DFT results

Task: estimate the ωB97M-V//ωB97X-D3(BJ) result for the gas-phase dissociative electron attachment e⁻ + NCl2Br → NCl2⁻ (as loosely held pieces) + Br (remark: not checked against measurements).
Answer: thermochemical threshold at 0 K -1.14 eV